Zn5S4Te [I-4] was studied in SevenNet-0 (machine-learned potential), where its shear modulus (Hill average) equals 21.93 GPa, its Young's modulus (Hill average) equals 58.75 GPa, its elastic constant C11 equals 85.39 GPa, its elastic constant C12 equals 45.93 GPa, its elastic constant C13 equals 51.89 GPa and its elastic constant C33 equals 78.94 GPa. SrAgAs [Immm, No. 71] was studied in r2SCAN meta-GGA, where its shear modulus (Hill average) equals 30.39 GPa, its Young's modulus (Hill average) equals 76.40 GPa, its energy relative to the P-6m2 structure equals 107.3 meV/atom, its Poisson's ratio (Hill average) equals 0.257, its longitudinal speed of sound in a polycrystal equals 3.961 km/s and its transverse speed of sound in a polycrystal equals 2.265 km/s. RhCo3Ag3Pt [P-4m2, No. 115] was studied in MACE-MPA-0 (machine-learned potential), where its shear modulus (Hill average) equals 40.46 GPa, its Young's modulus (Hill average) equals 111.1 GPa, its elastic constant C11 equals 163.7 GPa, its elastic constant C12 equals 143.7 GPa, its elastic constant C13 equals 124.2 GPa and its elastic constant C33 equals 196.4 GPa. Ti6Nb3FeIr2 [Cmmm, No. 65] was studied in PET-OMat-S (machine-learned potential), where its shear modulus (Hill average) equals 49.30 GPa, its Young's modulus (Hill average) equals 133.9 GPa, its Poisson's ratio (Hill average) equals 0.358, its longitudinal speed of sound in a polycrystal equals 5.052 km/s, its transverse speed of sound in a polycrystal equals 2.378 km/s and its elastic Debye temperature equals 316.4 K. Au8Zn2Mg [C2/m, No. 12] was studied in PET-MAD-S 1.6 (machine-learned potential), where its shear modulus (Hill average) equals 20.47 GPa, its Young's modulus (Hill average) equals 57.73 GPa, its Poisson's ratio (Hill average) equals 0.410, its longitudinal speed of sound in a polycrystal equals 2.958 km/s, its transverse speed of sound in a polycrystal equals 1.154 km/s and its elastic Debye temperature equals 151.5 K. Within MACE-MPA-0 (machine-learned potential), Mg3Pt2In2 [R-3m] is found to have a shear modulus (Hill average) of 12.93 GPa, a Young's modulus (Hill average) of 36.68 GPa, an elastic constant C11 of 124.2 GPa, an elastic constant C12 of 108.9 GPa, an elastic constant C13 of 28.97 GPa and an elastic constant C33 of 113.7 GPa. Mg2Al [Cmcm, No. 63] was studied in EAM (force field), where its shear modulus (Hill average) equals 23.43 GPa, its Young's modulus (Hill average) equals 61.02 GPa, its energy relative to the C2/c structure equals 15.99 meV/atom, its Poisson's ratio (Hill average) equals 0.302, its longitudinal speed of sound in a polycrystal equals 6.541 km/s and its transverse speed of sound in a polycrystal equals 3.483 km/s. Ir3Se2Te4 [C2/m, No. 12] was studied in PET-OMat-S (machine-learned potential), where its shear modulus (Hill average) equals 42.78 GPa, its Young's modulus (Hill average) equals 110.6 GPa, its Poisson's ratio (Hill average) equals 0.292, its longitudinal speed of sound in a polycrystal equals 3.825 km/s, its transverse speed of sound in a polycrystal equals 2.071 km/s and its elastic Debye temperature equals 241.8 K.